Computed values

Task: estimate the DFT-PBEsol result for CsLiB₂C₁₄ (Amm2).
Answer: theoretical band gap E_g 0.00 eV

Q: What does DFT-r2SCAN give for TaS₂Cl₂ (P1̄)?
A: The bulk modulus B_0 is 21 GPa.

Task: estimate the DFT-r2SCAN result for Mo6ZnGa5C3 (Cmc21).
Answer: bulk modulus B_0 161 GPa

Task: estimate the DFT-r2SCAN result for the (110) surface of cubic BaZrO3 (Pm-3m) (remark: on (110), nearest to O).
Answer: r2SCAN activation energy for H₂ dissociation from the gas phase 0.08 eV, r²SCAN barrier height ΔE‡ for dissociating adsorbed H₂ 0.24 eV and r2SCAN transition-state energy for H₂ dissociation 0.08 eV

Task: estimate the r2SCAN+rVV10 result for KSrIr₃Si₃ (P4/nmm).
Answer: net magnetization 0.00 Bohr magnetons per atom

Q: What does r2SCAN+U give for K₁₈Ni₁₀Sn₁₁O₄₀ (P1) (remark: the magnetic order is undecided)?
A: The net magnetization is 0.00 Bohr magnetons per atom.

Task: estimate the DFT-r2SCAN result for Sc4Nb4PbC6 (P2/m).
Answer: theoretical band gap E_g 0.00 eV

Task: estimate the RPBE result for the Ni₃Rh₂Pt₄Ag₂(0001) surface (R3̄m) (slab: large).
Answer: O adsorption energy (RPBE) 2.48 eV, OOH adsorption energy (RPBE) 4.42 eV and ΔE(*O) − ΔE(*OOH) (GGA-RPBE) -1.93 eV

Task: estimate the r2SCAN+rVV10 result for the zinc-blende indium(III) nitride(110) surface.
Answer: E_surf 1.73 J/m^2

Task: estimate the DFT-r2SCAN result for Sc₆Zr₂₁C₂₆ (Fm3̄m).
Answer: theoretical band gap E_g 0.00 eV

Q: What does DFT-r2SCAN give for the Zr₂GaSi₃(102) surface (Pmma)?
A: The work function Φ is 4.44 eV.

Q: What does DFT-r2SCAN give for La₂AlP₃ (Pnma)?
A: The formation enthalpy is -1.42 eV/atom.

Task: estimate the DFT-r2SCAN result for Bi3GeVMoO12 (Fdd2).
Answer: formation enthalpy -1.84 eV/atom

Task: estimate the r2SCAN+rVV10 result for CaCd₃S₄ (Pmn2₁).
Answer: net magnetization 0.00 Bohr magnetons per atom

Q: What does DFT-r2SCAN give for CsCo6Ge8 (P6/mmm)?
A: The theoretical band gap E_g is 0.00 eV.

Q: What does DFT-r2SCAN give for HfTa₂GeC₂ (P6₃/mmc)?
A: The mean atomic volume is 13.5 Å3/atom.

Task: estimate the DFT-r2SCAN result for Li₈MgAl₁₀O₂₀ (P1̄).
Answer: bulk modulus B_0 158 GPa

Task: estimate the r2SCAN+rVV10 result for thiogallate-type cadmium aluminum selenide.
Answer: shear modulus 21 GPa and elastic modulus 55 GPa

Q: What does DFT-r2SCAN give for ZnTi₂O₄F₂ (C2)?
A: The shear modulus is 50 GPa and the elastic modulus is 132 GPa.

Task: estimate the r2SCANh result for PdTi₁₅Sn₄O₄₀ (P1̄).
Answer: theoretical E_gap with SO coupling 2.44 eV, crystallographic density D_x 5.03 g/cm3 and decomposition energy (negative if stable) 34 meV atom⁻¹

Q: What does DFT-r2SCAN give for the Cs₂AgVS₄(013) surface (Fddd)?
A: The E_surf is 0.19 J/m^2.

Task: estimate the DFT-HSE06 result for Yb₃AsN (Pnma).
Answer: theoretical lowest direct bandgap 0.39 eV

Q: What does DFT-r2SCAN give for W₃TcSi₈ (Cmcm)?
A: The shear modulus is 186 GPa and the elastic modulus is 439 GPa.

Q: What does DFT-r2SCAN give for Ti₄CuAu₃ (P4/nmm)?
A: The bulk modulus B_0 is 154 GPa.